Calculated properties

* gaseous ScCl2(OSiMe3), name: dichloro(trimethylsiloxo)scandium: ωB97M-V//ωB97X-D3(BJ) Sc 3d share of the extra electron's orbital in the relaxed anion 56 %, Sc 4s share of the extra electron's orbital in the relaxed anion 28 %, share of the extra electron's orbital in the relaxed anion that lies outside the free atoms' occupied shells 15 %, root-mean-square radius of the extra electron's orbital in the relaxed anion 1.7 Å